DFT results

| compound | space group | functional | surface energy [J/m²] |
|---|---|---|---|
| Sc$_{2}$Pd$_{3}$Ga(10$\bar{1}$0) | P$\bar{3}$m1, trigonal | r2SCAN | 1.44 |